1. FeMnMgF6 in P42nm, No. 102: r2SCAN+U maximum on-site magnetic moment 4.24 μ_B, magnetization 0.00 T, lowest energy among non-FM spin configurations, referenced to FM -8 meV per magnetic atom
2. TcCrFeMnO6 in R3, No. 146: r2SCAN+U maximum on-site magnetic moment 4.01 μ_B, magnetization 0.00 T, lowest energy among non-FM spin configurations, referenced to FM -146 meV per magnetic atom